DFT results

cubic Ag3Pt (Pm-3m) was studied in r2SCAN meta-GGA, where its density of states within about 0.4 eV of the Fermi level equals 0.257 states/eV per atom.
TiV3O8 (Cmmm) was studied in DFT (PBEsol), where its density of states within about 0.4 eV of the Fermi level equals 0.478 states/eV per atom, its spin polarisation near the Fermi level equals 76.64 % and its largest spin moment on one atom equals 0.777 μB.
cubic NiAsSe (P213) was studied in r2SCAN meta-GGA, where its density of states within about 0.4 eV of the Fermi level equals 0.480 states/eV per atom.
Within LAK, Sb substituting for S (site 4 of 8) in TaWMo2S8 (P3m1) (4.17% Sb) (remark: doubtful: the average over energy may be far from the value at the Fermi level itself, and can even change the other way) is found to have a density of states within about 0.4 eV of the Fermi level of 0.182 states/eV per atom.
Within DFT (PBEsol), orthorhombic WGeSi (Cmcm) is found to have a density of states within about 0.4 eV of the Fermi level of 0.197 states/eV per atom.
Within DFT-LDA, a neutral Si vacancy in C54 TiSi2 (Fddd) (36-atom cell) is found to have a density of states within about 0.4 eV of the Fermi level of 0.446 states/eV per atom.
tetragonal BaCaTiNbO6 (P4mm) was studied in DFT-LDA, where its density of states within about 0.4 eV of the Fermi level equals 0.211 states/eV per atom.
A neutral oxygen vacancy (site 2 of 4) in orthorhombic W2ReO9 (Cmmm) (24-atom supercell) was studied in DFT (PBE), where its density of states within about 0.4 eV of the Fermi level equals 0.319 states/eV per atom.
Zr substituting for Hf in rock-salt HfC (Fm-3m) (1 in 16) was studied in rev-vdW-DF2, where its density of states within about 0.4 eV of the Fermi level equals 0.140 states/eV per atom.
Nitrogen replacing sulfur (site 3 of 3) in trigonal TaMoS3Te (P3m1) (1 in every 12 substituted) was studied in PBE+D3(BJ) (remark: doubtful), where its density of states within about 0.4 eV of the Fermi level equals 0.395 states/eV per atom.
cubic Zn2La (Fd-3m) was studied in DFT (PBE), where its density of states within about 0.4 eV of the Fermi level equals 0.615 states/eV per atom.
hexagonal WMoN2 (P63/mmc) was studied in DFT (PBEsol), where its density of states within about 0.4 eV of the Fermi level equals 0.383 states/eV per atom.
Within DFT (PBE), Zn substituting for Co in RhCoAl2 (P4/mmm) (12.5% Zn) is found to have a density of states within about 0.4 eV of the Fermi level of 0.389 states/eV per atom, a spin polarisation near the Fermi level of 5.19 %, a net spin moment of the cell of 1.033 μB and a largest spin moment on one atom of 0.366 μB.
Within DFT-LDA, gallium replacing aluminum in trigonal ZnAl2 (P-3m1) (25% gallium-substituted, -3% equibiaxial strain in (0001) ∥ cubic {111}) is found to have a density of states within about 0.4 eV of the Fermi level of 0.332 states/eV per atom.
Within r2SCAN+rVV10, Al substituting for Si (next to 4 Ge, 2 Si, 4 Ti and 2 W) in WTi3Si3Ge (Pm) (8.33% Al) is found to have a density of states within about 0.4 eV of the Fermi level of 0.516 states/eV per atom.
Neutral interstitial carbon in orthorhombic ruthenium diboride (RuB2) (Pmmn) (24-atom supercell) was studied in rev-vdW-DF2, where its density of states within about 0.4 eV of the Fermi level equals 0.267 states/eV per atom.